{"compound": "Au₅Ni", "space_group": "Amm2", "method": "r2SCAN", "NN Ni–Au separation [angstrom]": 2.71, "smallest gold–gold separation d_min [angstrom]": 2.77}
{"compound": "Ba₄Ir₃O₁₀", "space_group": "P2₁/c", "method": "r2SCAN", "maximum ρλ over the transport axes [×10⁻¹⁶ Ω m²]": 327, "current spin polarization [%]": -100}